Calculations on a Ga atom (bonded to 5 O; 3.22 Å from the defect) at an O vacancy holding two H (charge 0; as two H on metals; the missing O was bonded to 1 In and 2 Ga; nearest metals Ga at 1.9 Å, Ga at 2.0 Å, In at 2.2 Å, In at 3.2 Å and Ga at 3.2 Å) in a-InGaO (In:Ga = 1:1) with r2SCAN meta-GGA (remark: not checked against measurements; a learned potential made the glass; with the core hole its sign may differ) yield an initial-state Ga 1s binding-energy shift (relative to its element's mean in the defect-free film) of 0.13 eV and an initial-state Ga 1s binding-energy shift (relative to the same atom without the defect) of -0.01 eV.

Calculations on a Ga atom (bonded to 4 O; 3.02 Å from the defect) at interstitial H (charge +1; as a hydroxyl; nearest metals In at 2.6 Å, Ga at 2.7 Å, Zn at 2.7 Å, Zn at 2.8 Å and Ga at 3.0 Å) in amorphous-phase InGaZnO4 with r2SCAN meta-GGA (remark: not checked against measurements; a learned potential made the glass; without the cell's charged background, about 0.2 eV higher per unit of positive charge; with the core hole its sign may differ) yield an initial-state Ga 1s binding-energy shift (relative to its element's mean in the defect-free film) of 0.00 eV and an initial-state Ga 1s binding-energy shift (relative to the same atom without the defect) of -0.04 eV.

With r2SCAN meta-GGA, we obtain for a Ga atom (neighbours O at 1.83, 1.85, 1.86 and 1.92 Å; nearest metal Zn at 2.79 Å; 2.92 Å from the defect) at interstitial H (charge +1; as a hydroxyl; nearest metals In at 2.5 Å, In at 2.7 Å, In at 2.7 Å, In at 2.9 Å and Ga at 2.9 Å) in amorphous InGaZnO_x (In/Ga/Zn molar ratio 3/2/1) (remark: not checked against measurements; a learned potential made the glass; without the cell's charged background, about 0.2 eV higher per unit of positive charge; with the core hole its sign may differ) an initial-state Ga 1s binding-energy shift (relative to its element's mean in the defect-free film) of 0.20 eV and an initial-state Ga 1s binding-energy shift (relative to the same atom without the defect) of 0.35 eV.

With r2SCAN meta-GGA, we obtain for a Ga atom (bonded to 5 O; to 6 O without the defect; 2.48 Å from the defect) at an O vacancy (charge 0; the missing O was bonded to 1 In and 2 Ga; nearest metals In at 1.5 Å, Ga at 1.8 Å, Ga at 2.5 Å, Ga at 3.4 Å and Ga at 3.7 Å) in a-InGaO (In:Ga = 1:5) (remark: not checked against measurements; a learned potential made the glass; with the core hole its sign may differ) an initial-state Ga 1s binding-energy shift (relative to its element's mean in the defect-free film) of -0.14 eV and an initial-state Ga 1s binding-energy shift (relative to the same atom without the defect) of 0.00 eV.

Calculations on a Ga atom (neighbours O at 1.88, 1.89 and 1.90 Å; H at 1.54 Å; nearest metal Ga at 3.01 Å; 1.54 Å from the defect) at an O vacancy holding two H (charge 0; as two H on metals; the missing O was bonded to 1 In, 1 Ga and 2 Zn; nearest metals Zn at 1.7 Å, Ga at 1.9 Å, Zn at 2.3 Å, In at 2.4 Å and Zn at 3.5 Å) in amorphous InGaZnO_x (In/Ga/Zn molar ratio 1/3/2) with r2SCAN meta-GGA (remark: not checked against measurements; a learned potential made the glass; with the core hole its sign may differ) yield an initial-state Ga 1s binding-energy shift (relative to its element's mean in the defect-free film) of 0.73 eV and an initial-state Ga 1s binding-energy shift (relative to the same atom without the defect) of 0.15 eV.

Calculations on a Ga atom (with a share of the trapped electrons; neighbours O at 2.01, 2.04, 2.05 and 2.13 Å; nearest metal Zn at 2.69 Å; 1.56 Å from the defect) at an O vacancy (charge 0; the missing O was bonded to 2 Ga and 1 Zn; nearest metals Zn at 1.5 Å, Ga at 1.6 Å, Ga at 2.3 Å, Ga at 2.5 Å and Ga at 3.4 Å) in amorphous InGaZnO_x (In/Ga/Zn molar ratio 2/1/1) with r2SCAN meta-GGA (remark: not checked against measurements; a learned potential made the glass; with the core hole its sign may differ) yield an initial-state Ga 1s binding-energy shift (relative to its element's mean in the defect-free film) of 0.32 eV and an initial-state Ga 1s binding-energy shift (relative to the same atom without the defect) of 0.06 eV.

Calculations on a Ga atom (neighbours O at 1.84, 1.87 and 1.88 Å; H at 1.56 Å; nearest metal Zn at 2.94 Å; 1.56 Å from the defect) at interstitial H (charge -1; as H on metal; nearest metals Ga at 1.6 Å, Ga at 2.4 Å, In at 2.4 Å, Zn at 2.5 Å and Zn at 3.2 Å) in amorphous InGaZnO_x (In/Ga/Zn molar ratio 1/1/2) with r2SCAN meta-GGA (remark: not checked against measurements; a learned potential made the glass; usually not the lowest form at this charge; without the cell's charged background, about 0.2 eV higher per unit of positive charge; with the core hole its sign may differ) yield an initial-state Ga 1s binding-energy shift (relative to its element's mean in the defect-free film) of -0.13 eV and an initial-state Ga 1s binding-energy shift (relative to the same atom without the defect) of 0.08 eV.

Calculations on a Ga atom (bonded to 4 O; 3.98 Å from the defect) at an O vacancy holding one H (charge -1; as H on metal; the missing O was bonded to 1 In, 1 Ga and 2 Zn; nearest metals Zn at 1.6 Å, In at 2.0 Å, In at 2.2 Å, Zn at 2.3 Å and Ga at 3.0 Å) in amorphous InGaZnO_x (In/Ga/Zn molar ratio 4/2/3) with r2SCAN meta-GGA (remark: not checked against measurements; a learned potential made the glass; it may ionize in a larger cell; metals trap two of the electrons, and in HSE06 such forms are almost never as stable as charge +1; without the cell's charged background, about 0.2 eV higher per unit of positive charge; with the core hole its sign may differ) yield an initial-state Ga 1s binding-energy shift (relative to its element's mean in the defect-free film) of -0.28 eV and an initial-state Ga 1s binding-energy shift (relative to the same atom without the defect) of -0.18 eV.

Calculations on a Ga atom (bonded to 4 O; 3.40 Å from the defect) at interstitial H (charge +1; as a hydroxyl; nearest metals In at 2.7 Å, In at 2.8 Å, In at 2.9 Å, In at 2.9 Å and In at 3.0 Å) in amorphous InGaZnO_x (In/Ga/Zn molar ratio 2/3/1) with r2SCAN meta-GGA (remark: not checked against measurements; a learned potential made the glass; without the cell's charged background, about 0.2 eV higher per unit of positive charge; with the core hole its sign may differ) yield an initial-state Ga 1s binding-energy shift (relative to its element's mean in the defect-free film) of -0.05 eV and an initial-state Ga 1s binding-energy shift (relative to the same atom without the defect) of 0.12 eV.

Calculations on a Ga atom (bonded to 4 O; 3.21 Å from the defect) at an O vacancy holding two H (charge 0; as two H on metals; the missing O was bonded to 1 In and 2 Ga; nearest metals Ga at 2.1 Å, Ga at 2.4 Å, In at 2.5 Å, Ga at 2.9 Å and Ga at 3.3 Å) in amorphous InGaZnO_x (In/Ga/Zn molar ratio 1/4/1) with r2SCAN meta-GGA (remark: not checked against measurements; a learned potential made the glass; with the core hole its sign may differ) yield an initial-state Ga 1s binding-energy shift (relative to its element's mean in the defect-free film) of -0.09 eV and an initial-state Ga 1s binding-energy shift (relative to the same atom without the defect) of 0.01 eV.

Calculations on a Ga atom (bonded to 5 O; 3.72 Å from the defect) at an O vacancy holding one H (charge -1; as H on metal; the missing O was bonded to 2 In and 1 Ga; nearest metals Ga at 1.5 Å, In at 2.0 Å, In at 2.4 Å, Ga at 3.0 Å and Ga at 3.4 Å) in a-InGaO (In:Ga = 1:2) with r2SCAN meta-GGA (remark: not checked against measurements; a learned potential made the glass; metals trap two of the electrons, and in HSE06 such forms are almost never as stable as charge +1; without the cell's charged background, about 0.2 eV higher per unit of positive charge; with the core hole its sign may differ) yield an initial-state Ga 1s binding-energy shift (relative to its element's mean in the defect-free film) of -0.23 eV and an initial-state Ga 1s binding-energy shift (relative to the same atom without the defect) of -0.24 eV.

With r2SCAN meta-GGA, we obtain for a Ga atom (bonded to 4 O and 1 H; to 6 O without the defect; 1.74 Å from the defect) at an O vacancy holding one H (charge -1; as H on metal; the missing O was bonded to 2 In, 1 Ga and 1 Zn; nearest metals Zn at 1.8 Å, In at 1.8 Å, Zn at 2.5 Å, In at 2.7 Å and In at 3.5 Å) in amorphous InGaZnO_x (In/Ga/Zn molar ratio 4/1/1) (remark: not checked against measurements; a learned potential made the glass; it may ionize in a larger cell; metals trap two of the electrons, and in HSE06 such forms are almost never as stable as charge +1; without the cell's charged background, about 0.2 eV higher per unit of positive charge; with the core hole its sign may differ) an initial-state Ga 1s binding-energy shift (relative to its element's mean in the defect-free film) of -0.07 eV and an initial-state Ga 1s binding-energy shift (relative to the same atom without the defect) of 0.07 eV.

With r2SCAN meta-GGA, we obtain for a Ga atom (bonded to 4 O; 3.48 Å from the defect) at interstitial H (charge -1; as a hydroxyl; nearest metals Ga at 2.5 Å, Ga at 2.5 Å, Ga at 2.6 Å, Ga at 2.7 Å and Ga at 2.7 Å) in amorphous-phase Ga2O3 (remark: not checked against measurements; a learned potential made the glass; metals trap two of the electrons, and in HSE06 such forms are almost never as stable as charge +1; includes a lasting rearrangement of the glass; without the cell's charged background, about 0.2 eV higher per unit of positive charge; with the core hole its sign may differ) an initial-state Ga 1s binding-energy shift (relative to its element's mean in the defect-free film) of 0.03 eV and an initial-state Ga 1s binding-energy shift (relative to the same atom without the defect) of -0.03 eV.

With r2SCAN meta-GGA, we obtain for a Ga atom (bonded to 4 O; 3.29 Å from the defect) at an O vacancy holding two H (charge 0; as two H on metals; the missing O was bonded to 1 In, 2 Ga and 1 Zn; nearest metals Ga at 1.8 Å, Ga at 2.1 Å, In at 2.1 Å, Zn at 2.6 Å and Zn at 3.6 Å) in amorphous In-Ga-Zn oxide (In:Ga:Zn = 1:2:1) (remark: not checked against measurements; a learned potential made the glass; with the core hole its sign may differ) an initial-state Ga 1s binding-energy shift (relative to its element's mean in the defect-free film) of -0.45 eV and an initial-state Ga 1s binding-energy shift (relative to the same atom without the defect) of -0.14 eV.

With r2SCAN meta-GGA, we obtain for a Ga atom (bonded to 4 O; to 5 O without the defect; 1.76 Å from the defect) at an O vacancy (charge 0; the missing O was bonded to 1 In, 1 Ga and 2 Zn; nearest metals Zn at 1.6 Å, Ga at 1.8 Å, Zn at 1.8 Å, In at 2.9 Å and Zn at 3.4 Å) in amorphous InGaZnO_x (In/Ga/Zn molar ratio 2/1/2) (remark: not checked against measurements; a learned potential made the glass; with the core hole its sign may differ) an initial-state Ga 1s binding-energy shift (relative to its element's mean in the defect-free film) of 0.03 eV and an initial-state Ga 1s binding-energy shift (relative to the same atom without the defect) of 0.28 eV.

Calculations on a Ga atom (bonded to 4 O; 4.00 Å from the defect) at interstitial H (charge +1; as a hydroxyl; nearest metals Ga at 2.3 Å, Ga at 2.5 Å, Zn at 2.6 Å, In at 2.7 Å and Zn at 3.2 Å) in amorphous InGaZnO_x (In/Ga/Zn molar ratio 2/2/1) with r2SCAN meta-GGA (remark: not checked against measurements; a learned potential made the glass; without the cell's charged background, about 0.2 eV higher per unit of positive charge; with the core hole its sign may differ) yield an initial-state Ga 1s binding-energy shift (relative to its element's mean in the defect-free film) of 0.14 eV and an initial-state Ga 1s binding-energy shift (relative to the same atom without the defect) of 0.01 eV.

With r2SCAN meta-GGA, we obtain for a Ga atom (bonded to 4 O; 3.43 Å from the defect) at interstitial H (charge -1; as H on metal; nearest metals Zn at 1.6 Å, Zn at 1.8 Å, In at 2.9 Å, Zn at 3.0 Å and In at 3.3 Å) in amorphous InGaZnO_x (In/Ga/Zn molar ratio 1/1/4) (remark: not checked against measurements; a learned potential made the glass; usually not the lowest form at this charge; without the cell's charged background, about 0.2 eV higher per unit of positive charge; with the core hole its sign may differ) an initial-state Ga 1s binding-energy shift (relative to its element's mean in the defect-free film) of -0.14 eV and an initial-state Ga 1s binding-energy shift (relative to the same atom without the defect) of -0.34 eV.

With r2SCAN meta-GGA, we obtain for a Ga atom (bonded to 4 O; 3.75 Å from the defect) at an O vacancy holding one H (charge -1; as H on metal; the missing O was bonded to 1 Ga and 3 Zn; nearest metals Ga at 1.5 Å, Zn at 1.7 Å, Zn at 1.8 Å, Zn at 2.0 Å and Ga at 3.3 Å) in amorphous Ga-Zn oxide (Ga:Zn = 1:1) (remark: not checked against measurements; a learned potential made the glass; metals trap two of the electrons, and in HSE06 such forms are almost never as stable as charge +1; without the cell's charged background, about 0.2 eV higher per unit of positive charge; with the core hole its sign may differ) an initial-state Ga 1s binding-energy shift (relative to its element's mean in the defect-free film) of 0.12 eV and an initial-state Ga 1s binding-energy shift (relative to the same atom without the defect) of -0.12 eV.